TaTiO₄(100) surface in I4̄m2, No. 119, 5.9 Å film by MACE-MPA-0 (machine-learned potential) -> surface energy 0.8 J/m2
Co, (0001)-oriented film, about 14 Å thick, with Fe for the outermost Co by PBE -> density of states within about 0.2 eV of the Fermi level 1.207 states/eV per atom, spin polarisation near the Fermi level -68.27 %, largest spin moment on one atom 2.578 μB
PdPtGe₂ in Pmc2₁, No. 26 by PET-OMat-S (machine-learned potential) -> bulk modulus 132 GPa
Rb in P1, No. 1, neutral single vacancy (site 1 of 8), 24-atom cell, from the pure elements by PBE+D4 -> defect formation energy 0.3 eV
InNi₃(111) surface in Pm3̄m, No. 221, 6.5 Å film by PBE -> work function 4.6 eV
ZnCd₂MgS₄(112̄0) surface in P3m1, No. 156, 10.0 Å film by PBEsol -> ionization energy 6.0 eV
NbTiSi₄ in F222, No. 22, manganese substitutional on titanium, 1 in 6 by r²SCAN (remark: doubtful) -> substitution energy 1.9 eV
SiC in Pm, No. 6, oxygen substitutional on carbon (site 2 of 6), 1 in 12 by r²SCAN -> density of states within about 0.4 eV of the Fermi level 0.085 states/eV per atom
Ta₂YLaO₈ in C2, No. 5 by PBEsol -> hole mass (harmonic mean over directions) 2.071 m_e
corundum-type Ti₂O₃(0001) surface in R3̄c, No. 167, 4.7 Å film by PBE -> surface energy 1.0 J/m2
Ti₂NbHfSr₂Ba₂O₁₂ in P4̄m2, No. 115 by r²SCAN -> volume 13 Å³/atom
GeSiO₄ in Cmmm, No. 65, nitrogen substitutional on oxygen (next to 2 Ge and 1 Si), 1 in 16 by HSE06@PBE (remark: doubtful) -> calculated widest gap near the Fermi level 2.651 eV
Al₂PAs(112̄0) surface in R3m, No. 160, 3.9 Å film by PET-OMat-S (machine-learned potential) -> surface energy 0.6 J/m2
BaFe2PAs in I4mm, (100) surface, 3.8 Å film by PBEsol (remark: doubtful) -> density of states within about 0.2 eV of the Fermi level 1.449 states/eV per atom
KAgIn2Se4 in I-4 by MACE-MPA-0 (machine-learned potential) -> volume 32 Å³/atom
GaInSbAs in Pm, No. 6 by PET-MAD-S 1.6 (machine-learned potential) -> energy of mixing from InGaSb2 and InGaAs2 in the R3m structure 25.08 meV/atom